* ScFeCoSn in F-43m: r2SCAN net magnetic moment μ 0.0 μB/atom
* Ru4Nb3Sc in R-3m, no. 166: r2SCAN net magnetic moment μ 0.1 μB/atom
* A15 Nb3Ga in Pm-3n: PBE net magnetic moment μ 0.0 μB/atom
* KAsSe2 in C2/c, no. 15: r2SCAN net magnetic moment μ 0.0 μB/atom
* Th3Si3PH2 in P-62m, no. 189: r2SCAN net magnetic moment μ 0.0 μB/atom
* Zn2PF in I-42d, no. 122: r2SCAN net magnetic moment μ 0.0 μB/atom
* ScSiB in I41md: PBEsol net magnetic moment μ 0.0 μB/atom
* Sr3Pb5TeBr14 in Cm: HSE06+D3 net magnetic moment μ 0.0 μB/atom
* PtSiS in P213: r2SCAN net magnetic moment μ 0.0 μB/atom
* InSn2I4Cl in I4/mcm: r2SCAN net magnetic moment μ 0.0 μB/atom
* tetragonal double perovskite TaTbBa2O6: r2SCAN (remark: 4f moments left out) net magnetic moment μ 0.0 μB/atom
* Rb2NaScB2O6 in P-3m1, no. 164: HSE06 net magnetic moment μ 0.0 μB/atom